At the r2SCAN meta-GGA level, Ni15CuAl4 in P4/mmm shows a 3d orbital population per Ni atom (occupied states) of 8.9, a band center ε_3d − E_F of occupied Ni states of -2.06 eV, a 3d orbital population per Cu atom (occupied states) of 9.7, a band center ε_3d − E_F of occupied Cu states of -3.09 eV, a 3p orbital population per Al atom (occupied states) of 2.4 and a band center ε_3p − E_F of occupied Al states of -4.37 eV. At the r2SCAN+rVV10 level, C12H30IKN6O6 in R-3 shows a 3p orbital population per K atom (occupied states) of 6.0, a normalized first moment of the occupied K 3p projected density of states about the VBM of -11.20 eV, a 2p orbital population per C atom (occupied states) of 2.6, a normalized first moment of the occupied C 2p projected density of states about the VBM of -5.32 eV, a 2p orbital population per O atom (occupied states) of 4.8 and a normalized first moment of the occupied O 2p projected density of states about the VBM of -3.48 eV. At the r2SCAN meta-GGA level, YRh4ZnIn2 in P4/mmm shows a 4d orbital population per Y atom (occupied states) of 2.1, a band center ε_4d − E_F of occupied Y states of -2.95 eV, a 4d orbital population per Rh atom (occupied states) of 8.5, a band center ε_4d − E_F of occupied Rh states of -2.23 eV, a 3d orbital population per Zn atom (occupied states) of 10 and a band center ε_3d − E_F of occupied Zn states of -7.01 eV. According to r2SCAN meta-GGA, K2Pa2O5F2 in I4/mmm has a 3p orbital population per K atom (occupied states) of 6.0, a normalized first moment of the occupied K 3p projected density of states about the VBM of -12.27 eV, a 6d orbital population per Pa atom (occupied states) of 1.5, a normalized first moment of the occupied Pa 6d projected density of states about the VBM of -3.09 eV, a 5f orbital population per Pa atom (occupied states) of 1.4 and a normalized first moment of the occupied Pa 5f projected density of states about the VBM of -2.02 eV. According to r2SCAN+rVV10, ZrSnF6 in Cmme has a 4d orbital population per Zr atom (occupied states) of 1.5, a normalized first moment of the occupied Zr 4d projected density of states about the VBM of -5.03 eV, a 5s orbital population per Sn atom (occupied states) of 1.8, a normalized first moment of the occupied Sn 5s projected density of states about the VBM of -2.61 eV, a 5p orbital population per Sn atom (occupied states) of 0.7 and a normalized first moment of the occupied Sn 5p projected density of states about the VBM of -4.33 eV. According to r2SCAN meta-GGA, Y3Ga5 in Pnma has a 4d orbital population per Y atom (occupied states) of 2.1, a band center ε_4d − E_F of occupied Y states of -1.94 eV, a 4s orbital population per Ga atom (occupied states) of 1.1, a band center ε_4s − E_F of occupied Ga states of -6.18 eV, a 4p orbital population per Ga atom (occupied states) of 2.2 and a band center ε_4p − E_F of occupied Ga states of -2.60 eV. According to r2SCAN meta-GGA, V6W5Al in Cmmm has a 3d orbital population per V atom (occupied states) of 3.9, a band center ε_3d − E_F of occupied V states of -1.70 eV, a 5d orbital population per W atom (occupied states) of 5.1, a band center ε_5d − E_F of occupied W states of -2.24 eV, a 3p orbital population per Al atom (occupied states) of 2.6 and a band center ε_3p − E_F of occupied Al states of -2.97 eV. According to r2SCAN meta-GGA, Nb2Ni4Zn3 in P-3m1 has a 4d orbital population per Nb atom (occupied states) of 4.7, a band center ε_4d − E_F of occupied Nb states of -2.88 eV, a 3d orbital population per Ni atom (occupied states) of 8.9, a band center ε_3d − E_F of occupied Ni states of -2.21 eV, a 3d orbital population per Zn atom (occupied states) of 9.9 and a band center ε_3d − E_F of occupied Zn states of -7.48 eV.